orthorhombic boron nitride (BN) (Fmm2, No. 42), 2D sheet, 4 monolayers | rev-vdW-DF2 | ionization energy: 5.86 eV
TlI (Fm-3m) | DFT (LDA) (remark: doubtful: it includes the strain energy of another functional's geometry) | formation energy from the elements: -0.74 eV/atom [measured: TlI (α): formation enthalpy = -29.56 kcal/mol (298 K)]
trigonal ordered In0.25Ga0.75Se0.5S0.5 (P3m1, No. 156), neutral vacant sulfur site (next to 3 Ga), 32-atom simulation cell, with respect to the elemental phases | DFT-PBE (remark: doubtful: it includes the strain energy of another functional's geometry) | formation energy E_f: 2.91 eV
tetragonal AlB2N3 (I-4m2, No. 119), silicon incorporated on the aluminum sublattice, 1 out of 5 | DFT-PBEsol | unit-cell parameter a: 2.709 Å | cell length c: 11.82 Å | average of the 4 shortest interatomic distances from the doping site: 1.751 Å | relative variation of the volume per atom: -0.686 %
orthorhombic bismuth selenoiodide (BiSeI) (Pnma, No. 62), (010) slab, t_film = 6.3 Å | DFT-PBEsol | γ_surf: 0.42 J m⁻²
trigonal PtNi2 (P-3m1, No. 164) | DFT-PBE | density of states N(E) averaged over approximately EF ± 0.4 eV: 1.450 states/eV per atom | spin polarization near the Fermi level: -63.42 % | largest local magnetic moment (spin contribution): 0.755 μB
monoclinic BaSnP2O8 (C2/m, No. 12), silicon incorporated on the phosphorus sublattice, 25% Si doping | AM05 | total magnetic moment per cell: 0.981 μB | largest local magnetic moment (spin contribution): 0.422 μB
K2RhF6 (P-3m1), (10-10) surface, 14.8 Å film | DFT-PBEsol | γ_surf: 0.20 J m⁻²
MgZn2O3 (P-3m1), Al substituting for Mg, under +3% of biaxial strain in the (0001) plane ({111} on the underlying cubic axes), 1 in 4 | DFT-PBEsol | unit-cell parameter a: 3.102 Å | cell length c: 7.251 Å | average of the 6 shortest interatomic distances from the doping site: 1.990 Å | relative variation of the volume per atom: 1.061 %
zirconium diselenide (ZrSe2), 2D sheet | DFT-PBEsol | ionization energy: 5.53 eV
cubic PtZn2 (Fm-3m, No. 225), neutral vacant platinum site, 24-atom cell, Zn-rich growth conditions | DFT-r2SCAN (remark: doubtful) | formation energy E_f: 0.93 eV
Hf2SSe2Te, Nb substituting for Hf (next to 2 S, 2 Se and 2 Te) in a sheet, 25% Nb | DFT-r2SCAN (remark: doubtful) | electron work function: 4.94 eV
hexagonal NbW2MoS8 (P-6m2, No. 187), neutral vacant sulfur site (site 3 of 4), supercell size: 36 atoms | r²SCAN+D3(BJ) | average outward breathing displacement of the defect's nearest neighbours: -0.030 Å | largest displacement of a host atom: 0.046 Å
tetragonal LaFeSi(100) (P4/nmm, No. 129), t_film = 8.1 Å | DFT-PBEsol (remark: doubtful) | γ_surf: 1.54 J m⁻²
cubic Fe2CoRh (Fm-3m, No. 225) | PET-OMat-S (machine-learned potential) | formation energy from the elements: 0.00 eV/atom
MoSiC2 (P63mc), (11-20) surface, 7.8 Å film | DFT-PBE | average nearest-neighbor distance: 1.894 Å | separation of the film's two opposite outermost atomic planes: 6.562 Å | minimum distance between any two atoms: 1.800 Å